We ran r2SCAN+rVV10 on the band of the torsion of OH bonded to Hf (one mode per cell) at the reacting site before the step Hf-O-H* + SiH(NMe2)3 → Hf-O-SiH(NMe2)2* + HNMe2 (earlier: HfCl4 binds at O-H and loses Cl as HCl, then H2O replaces the grafted group's Cl with OH, releasing HCl (three times)) on α-cristobalite SiO2(101) surface with 4.9 single silanol groups per nm² (slab model with a cell area of 1.6 nm²) (remark: such values missed their lab check in r2SCAN+rVV10; less sure, as it couples to atoms that were held) and found that its vibrational frequency in the harmonic approximation is 429 cm-1 and its harmonic wavenumber ν̃ of the deuterated analogue (D instead of H) is 328 cm-1.